Simulation summary

[r²SCAN+rVV10] YBi2CuO6 (space group Pbca), no spin: theoretical VBM–CBM gap = 0.75 eV
[r²SCAN+rVV10] SrAl2F8 (space group Cmmm): magnetization M = 0.00 Bohr magnetons per atom